r2SCAN run on vanadium aluminum carbide (V2AlC) in P63/mmc, cadmium diffusion by exchange with a vacancy, substitutional on the Al site, paired with V_Al (remark: this method missed its lab check; diffusion in real samples may be far faster) finished: equilibrium-vacancy diffusion activation energy with μ_Al set to bulk Al = 3.79 eV
optB86b-vdW on r²SCAN geometries run on trinickel silicide (Ni3Si) in Pm-3m, bismuth diffusion by exchange with a vacancy, initial Bi substitution on the Ni sublattice with an Ni vacancy, most stable pair places Bi on a Si site, chemical-potential bounds set by the pure elements or zero vacancy formation energy, no other compounds considered (remark: the same calculation in r2SCAN missed its lab check; an upper bound; diffusion in real samples may be far faster) finished: E_a for diffusion, equilibrium c_v, Ni-rich = 2.07 eV, E_a for diffusion, equilibrium c_v, Si-rich = 1.46 eV
optB86b-vdW on r²SCAN geometries run on tantalum hemicarbide (Ta2C) in P-3m1, zinc diffusion by exchange with a vacancy, Ta sublattice, paired with V_Ta, rich limits at the elemental references or the onset of spontaneous vacancy formation, other compounds not considered (remark: the same calculation in r2SCAN missed its lab check; diffusion in real samples may be far faster) finished: E_a for diffusion, equilibrium c_v, Ta-rich = 8.12 eV, E_a for diffusion, equilibrium c_v, C-rich = 7.13 eV
r2SCAN run on N3 Nb4 in I4/mmm, magnesium diffusion by exchange with a vacancy, Nb sublattice, paired with V_Nb, rich limits at the elemental references or the onset of spontaneous vacancy formation, other compounds not considered (remark: this method missed its lab check; diffusion in real samples may be far faster) finished: E_a for diffusion, equilibrium c_v, Nb-rich = 5.13 eV, E_a for diffusion, equilibrium c_v, N-rich = 3.50 eV
optB86b-vdW on r²SCAN geometries run on titanium mononitride (TiN) in Fm-3m, calcium diffusion by exchange with a vacancy, Ti sublattice, paired with V_Ti, rich limits at the elemental references or the onset of spontaneous vacancy formation, other compounds not considered (remark: the same calculation in r2SCAN missed its lab check; diffusion in real samples may be far faster) finished: E_a for diffusion, equilibrium c_v, Ti-rich = 6.23 eV, E_a for diffusion, equilibrium c_v, N-rich = 3.71 eV
r2SCAN run on iridium monosilicide (IrSi) in Pnma, copper diffusion by exchange with a vacancy, Ir-site species + V_Ir pair, cell setting b < a < c, chemical-potential range cut off by elemental precipitation or spontaneous vacancies, stability against other compounds not imposed (remark: this method missed its lab check; an upper bound; diffusion in real samples may be far faster) finished: E_a for diffusion, equilibrium c_v, Ir-rich = 4.94 eV, E_a for diffusion, equilibrium c_v, Si-rich = 3.48 eV
r2SCAN run on rhodium aluminide (RhAl) in Pm-3m, iridium diffusion by exchange with a vacancy, Rh sublattice, paired with V_Rh, rich limits at the elemental references or the onset of spontaneous vacancy formation, other compounds not considered (remark: this method missed its lab check; diffusion in real samples may be far faster) finished: E_a for diffusion, equilibrium c_v, Rh-rich = 6.09 eV, E_a for diffusion, equilibrium c_v, Al-rich = 4.30 eV
PBEsol on r²SCAN geometries run on purple gold (AuAl2) in Fm-3m, palladium diffusion by exchange with a vacancy, Al sublattice, paired with V_Al, rich limits at the elemental references or the onset of spontaneous vacancy formation, other compounds not considered (remark: the same calculation in r2SCAN missed its lab check; diffusion in real samples may be far faster) finished: E_a for diffusion, equilibrium c_v, Au-rich = 2.02 eV, E_a for diffusion, equilibrium c_v, Al-rich = 2.70 eV
RPBE on r²SCAN geometries run on C1 N1 Ti2 in I41/amd, gold diffusion by exchange with a vacancy, atomically ordered alloy, impurity substituting for titanium and paired with a vacant titanium site (remark: the same calculation in r2SCAN missed its lab check; diffusion in real samples may be far faster) finished: equilibrium-vacancy diffusion activation energy with μ_Ti set to bulk Ti = 7.34 eV
optB86b-vdW on r²SCAN geometries run on titanium monosilicide (TiSi) in Pnma, ruthenium diffusion by exchange with a vacancy, Ti-site substitution plus Ti vacancy, b < c < a cell convention, element-rich limits at the elemental phases or spontaneous vacancy onset, ignoring other compounds (remark: the same calculation in r2SCAN missed its lab check; diffusion in real samples may be far faster) finished: E_a for diffusion, equilibrium c_v, Ti-rich = 5.99 eV, E_a for diffusion, equilibrium c_v, Si-rich = 4.44 eV
PBEsol on r²SCAN geometries run on RuAl in Pm-3m, Ga migration by the vacancy mechanism, on Ru's site, paired with a vacancy of Ru, rich limits set by the pure elements or spontaneous vacancies, ignoring other compounds (remark: the same calculation in r2SCAN missed its lab check; an upper bound; diffusion in real samples may be far faster) finished: E_a for diffusion, equilibrium c_v, Ru-rich = 4.03 eV, E_a for diffusion, equilibrium c_v, Al-rich = 2.77 eV